First-principles data

[optB88-vdW//rev-vdW-DF2] reaction Ru(MeCp)2* → Ru(MeCp)* + (MeCp)* on Ru(0001) precovered with 7.5 NH per nm², 1.59 nm² surface supercell (remark: the same calculation in rev-vdW-DF2 missed its lab check on clean surfaces' barriers; the layer has a lower arrangement that the search missed; DFT didn't follow the whole path): intrinsic activation energy of the surface step, from the adsorbed reactant = 2.20 eV, transition-state energy referenced to the vapour-phase reactant = 1.06 eV
[RPBE//rev-vdW-DF2] CF₃C(O)O* dissociation to CF₃CO* + O* at the (100) surface of iridium: intrinsic activation energy of the surface step, from the adsorbed reactant = 0.96 eV
[optB88-vdW//rev-vdW-DF2] BF₃* dissociation to BF₂* + F* at the (111) surface of platinum (remark: the same calculation in rev-vdW-DF2 missed its lab check): intrinsic activation energy of the surface step, from the adsorbed reactant = 1.44 eV, transition-state energy referenced to the vapour-phase reactant = 1.17 eV
[r2SCAN+rVV10//rev-vdW-DF2] SiH(CH₃)₃* to SiH(CH₃)₂* + CH₃* conversion on an acac-precovered Mo(110) surface (2.3 acac per nm²), 1.75 nm² cell, acac: acetylacetonate (remark: the same calculation in rev-vdW-DF2 missed its lab check on clean surfaces' barriers; the layer has a lower arrangement that the search missed; only an estimate, as no saddle converged; further bonds break past the saddle): intrinsic activation energy of the surface step, from the adsorbed reactant = 1.03 eV, transition-state energy referenced to the vapour-phase reactant = 0.55 eV
[RPBE//rev-vdW-DF2] reaction Al(CH3CH(CH2)CH3)2(Me-amd)* → Al(CH3CH(CH2)CH3)(Me-amd)* + CH3CH(CH2)CH3* on Al/Cu-terminated θ-CuAl2(101), Me-amd: N,N'-dimethylacetamidinate (remark: the reactant is unbound in this method, so this means little): intrinsic activation energy of the surface step, from the adsorbed reactant = 0.32 eV
[r2SCAN+rVV10//rev-vdW-DF2] Rh(hfac)(CO)₂(ads) → Rh(hfac)(CO)(ads) + CO(ads) on Rh(211) bearing 10.1 H atoms per square nanometre, 1.78 nm² cell, hfac: hexafluoroacetylacetonate (remark: the same calculation in rev-vdW-DF2 missed its lab check on clean surfaces' barriers; the slab's lower magnetic state isn't used): intrinsic activation energy of the surface step, from the adsorbed reactant = 0.04 eV, transition-state energy referenced to the vapour-phase reactant = -3.83 eV
[optB88-vdW//rev-vdW-DF2] decomposition of adsorbed CH₂CH to adsorbed CH₂ and adsorbed CH on Co/Si-terminated CoSi₂(110) (remark: the same calculation in rev-vdW-DF2 missed its lab check): intrinsic activation energy of the surface step, from the adsorbed reactant = 1.14 eV
[r2SCAN+rVV10//rev-vdW-DF2] the reaction SiCl3CH3* → SiCl2CH3* + Cl* on Ni/Si-terminated NiSi(010) (axes b < a < c) (remark: the same calculation in rev-vdW-DF2 missed its lab check): intrinsic activation energy of the surface step, from the adsorbed reactant = 0.78 eV, transition-state energy referenced to the vapour-phase reactant = 0.29 eV
[rev-vdW-DF2] reaction Hf(NH2)CpCl2* → HfCpCl2* + NH2* on Hf/N-terminated HfN(100) (remark: this method missed its lab check): intrinsic activation energy of the surface step, from the adsorbed reactant = 0.87 eV
[optB88-vdW//rev-vdW-DF2] reaction Al(N(CH₃)₂)2(Cp)* → Al(N(CH₃)₂)(Cp)* + N(CH₃)₂* on Al-terminated Ni₂Al₃(101̄1) (remark: the same calculation in rev-vdW-DF2 missed its lab check; an adsorbate's ring lies on the surface, and has nearly left its metal): intrinsic activation energy of the surface step, from the adsorbed reactant = 0.95 eV